Calculated properties

Compound & Space group & System & Theory & Remark & Isotropic ⁶⁹Ga hyperfine coupling a [MHz] & Axial ⁶⁹Ga hyperfine coupling b (A∥ = a + 2b) [MHz] \\
\hline
wurtzite GaN & P63mc & vacancy of Ga, charge 0, spin 3/2, about C3v symmetry, nucleus: Ga with 4 N at 1.95 to 1.96 Å, 3.56 Å from the atom with the most spin, mean of 3 alike & PBEsol on HSE06 geometries & the isotropic part lacks core polarization & -3.79 & 0.20 \\